Simulation summary

a-HfO₂ (F coverage: 6.7 nm⁻²), reaction [C6H6N]H* + Ru(EtCp)2 → [C6H6N]Ru(EtCp)* + EtCpH (Ru(EtCp)2 = bis(ethylcyclopentadienyl)ruthenium) at a full inhibitor layer of aniline (bound by aniline → aniline*; 3.3 per nm²), A = 1.19 nm², P = 10 Pa
functional: transition-state theory on rev-vdW-DF2//r2SCAN+rVV10
remark: not checked against measurements; a higher saddle may lie on the way; a spectator ligand has slipped on or left its metal; one patch of a glass that a learned potential made; the slab has a lower form; with estimated vibrations
k_B T² d ln k/dT for the reaction from the adsorbed state at 250 °C: 4.23 eV
log10 of the rate constant from the adsorbed state in s⁻¹ at 250 °C: -27.4
log10 of the back-reaction rate constant in s⁻¹ at 250 °C: 5.6
log10 of the fraction of impinging molecules that react at 250 °C: -39.5